First-principles data

compound & symmetry & case & method & remark & result \\
\hline
(100) LiF & - & top Li atom (originally bonded to 5 F) carrying 1 CF3COO (the surface has 1 F fewer), 1.18 nm² cell & r2SCAN+rVV10 & - & QTAIM charge of the Li atom 0.91 e; total Bader charge of the ligands -0.94 e; outward atomic displacement of Li 0.09 Å; shortest Li–surface bond length 1.90 Å; no. of Li-surface bonds left 4 \\
ordered Mg$_{0.25}$Zn$_{0.75}$Se & P$\bar{4}$3m & Li incorporated on the Zn sublattice, an ordered alloy & DFT (r2SCAN) & - & net atomic charge of Li from Bader analysis, defect charge state -1 0.88 e \\
YAG (Y3Al5O12) & Ia-3d & Li on Al's site, on the 24d site with 4 O neighbours at a mean 1.77 Å & DFT (r2SCAN) & this charge state isn't settled & net atomic charge of Li from Bader analysis, defect charge state +2 0.88 e; net atomic charge of Li from Bader analysis, defect charge state +1 0.88 e; net atomic charge of Li from Bader analysis, defect charge state -2 0.88 e \\